DFT results

CsCdAs in P4/nmm, (100) surface, 9.2 Å film by DFT (LDA) (remark: doubtful: it includes the strain energy of another functional's geometry) -> surface formation energy 0.53 J/m^2
monoclinic Ti4Nb3VN8 in Cm, #8, Ti-site Mo (Mo_Ti) (site 3 of 4), 1 in 12 by DFT-PBEsol -> density of states N(E) averaged over approximately E_F ± 0.4 eV 0.462 states/eV per atom
cubic IrRhZnSi in F-43m, #216, (110) surface plane, 10.4 Å film by HSEsol -> calculated band gap 0.00 eV
LaCrP2O8 in P-3, neutral P vacancy, 36-atom cell by PBE0 -> calculated E_LUMO − E_HOMO 1.441 eV, net spin magnetic moment per cell 4 Bohr magnetons, largest local magnetic moment (spin contribution) 1.391 Bohr magnetons
tetragonal RbPb2Br5 in I4/mcm, #140, neutral Pb vacancy (V_Pb), 32-atom cell, from the pure elements by DFT-HSE06 (remark: doubtful: it includes the strain energy of another functional's geometry) -> formation energy E_f 3.86 eV
In3Se4, neutral Se vacancy (V_Se) (6-fold site) in a sheet, 28-atom cell by rev-vdW-DF2 -> density of states N(E) averaged over approximately E_F ± 0.4 eV 0.166 states/eV per atom
monoclinic BaSrS12 in C2, #5 by DFT (LDA) -> volume per atom 23.0 Å3/atom
Ge2MnSe4 in R-3m, Ti substituting for Mn, 1 in 4 by r2SCAN+rVV10 -> density of states N(E) averaged over approximately E_F ± 0.4 eV 0.327 states/eV per atom, electron spin polarization in an energy window around E_F 43.88 %, net spin magnetic moment per cell 10.99 Bohr magnetons, largest local magnetic moment (spin contribution) 3.960 Bohr magnetons
NiSi2 in Fm-3m, Cr substituting for Ni, 1 in 16 by DFT-HSE06 (remark: doubtful) -> density of states N(E) averaged over approximately E_F ± 0.4 eV 0.204 states/eV per atom
orthorhombic Zr5CN4 in Immm, #71, neutral Zr vacancy (V_Zr) (site 1 of 3), 30-atom cell, from the pure elements by DFT-r2SCAN -> formation energy E_f 2.98 eV
trigonal Ni6Cu3Sn2Sb in P-3m1, #164 by DFT-r2SCAN -> density of states N(E) averaged over approximately E_F ± 0.4 eV 0.519 states/eV per atom
orthorhombic Ba5SbP2 in Fmmm, #69, P-site Te (Te_P), 1 in 8 by DFT-PBEsol -> density of states N(E) averaged over approximately E_F ± 0.4 eV 0.681 states/eV per atom
cubic NbCr4Ga in F-43m, #216, neutral Cr-on-Ga antisite defect (Cr_Ga), 24-atom cell by r2SCAN+rVV10 -> density of states N(E) averaged over approximately E_F ± 0.4 eV 0.690 states/eV per atom, electron spin polarization in an energy window around E_F 14.34 %, net spin magnetic moment per cell 2.161 Bohr magnetons, largest local magnetic moment (spin contribution) 2.684 Bohr magnetons
rhombohedral Li2PbGeCl6 in R3, #146, Li-site Ni (Ni_Li) (site 1 of 2), 1 in 6 by DFT-PBEsol -> energy of substitution 4.03 eV
rhombohedral ferric selenide in R-3c, #167 by DFT-PBEsol -> a 6.105 Å, lattice constant c 14.47 Å, crystallographic density D_x 7.437 g cm⁻³, ⟨d_NN⟩ 2.345 Å, mean Se–neighbor distance (4 nearest neighbors) 2.353 Å
NiAgCu2Al6 in Cm, neutral Al vacancy (site 4 of 6), 30-atom cell, from the pure elements by PET-OMat-S (machine-learned potential) -> formation energy E_f 0.88 eV
B2 zirconium cobalt, (110) surface plane, 6.7 Å film by MVS (remark: not the ground state) -> density of states N(E) averaged over approximately E_F ± 0.2 eV 0.790 states/eV per atom, electron spin polarization in an energy window around E_F -15.17 %, largest local magnetic moment (spin contribution) 1.425 Bohr magnetons
tetragonal Sr2Pd4GeBi3 in P-4m2, #115, neutral Pd-on-Bi antisite defect (Pd_Bi) (5-fold site), 30-atom cell, from the pure elements by DFT-PBEsol -> formation energy E_f 1.57 eV
hexagonal CaHf3N4 in P63/mmc, #194, Ca-site Nb (Nb_Ca), 1 in 6 by DFT-PBEsol -> energy of substitution 1.36 eV
tetragonal SrMgAu5 in I-4m2, #119, (100) surface plane, 14.3 Å film by r2SCAN+SOC -> calculated band gap 0.00 eV
Hf3Zr2CN4 in I4mm, P substituting for C, 1 in 5 by DFT-r2SCAN -> a 3.254 Å, lattice constant c 23.02 Å, mean dopant–neighbour distance over the 6 closest atoms 2.435 Å, relative change in volume per atom 1.766 %
orthorhombic Zr3PtN in Cmcm, #63, (110) surface plane, 6.4 Å film by DFT-PBEsol -> calculated band gap 0.00 eV
TaMo3ReS10 in Cm by r2SCAN+D3(BJ) (remark: doubtful: the gap is so narrow that the bands may be crossed or inverted) -> calculated direct band gap 0.493 eV
SrPdSb, film with its surfaces parallel to the (11-20) planes, about 9 Å thick (on the ordered crystal's own axes), with As for the outermost Sb by MS-PBEl -> WF 3.43 eV